Compound & Space group & System & Method & Result \\
\hline
ReMoO6 & P4/mmm & +2% uniaxial strain along [100], other dimensions held & DFT (PBEsol) & average nearest-neighbour interatomic distance 1.879 Å; d_min(Mo–first shell) 1.882 Å; distance from Mo to its farthest first-shell neighbor 1.923 Å \\
V4Ni4GaSi3 & P-43m & on the lattice of V4Ni4SnSi3 & DFT (PBE) & average nearest-neighbour interatomic distance 2.393 Å; mean Ga-site bond distance (CN = 10) 2.676 Å \\